{"formula": "Mg₂PbZnTe₄", "sg": "Pm, No. 6", "case": "uniaxial [100] strain of +1%", "xc": "r2SCAN+D3(BJ)", "calculated energy gap [eV]": 0.93}
{"formula": "IrCu₁₅", "sg": "P6̄m2, No. 187", "xc": "HSE12s", "calculated energy gap [eV]": 0.00}
{"formula": "Rb₂InBiBr₆", "sg": "Fm3̄m, No. 225", "case": "using the Rb₂InBiI₆ cell parameters", "xc": "GW (G0W0 from r2SCAN)", "calculated energy gap [eV]": 3.31}
{"formula": "Ba₂LaTaO₆", "sg": "R3̄, No. 148", "case": "uniaxial [11̄00] strain of +1.5%, laterally clamped", "xc": "GW (G0W0 from PBE)", "remark": "doubtful: the cells may differ in a second way, such as a distortion that only some of them made, so their differences needn't come from the stated change", "calculated energy gap [eV]": 4.94}